First-principles data

vdW-DF2 gives Zn substituting for Ga in FeNiGa2 (space group P4/mmm) (1 in 16) a density of states N(E) averaged over approximately E$_F$ ± 0.4 eV of 0.529 states/eV per atom.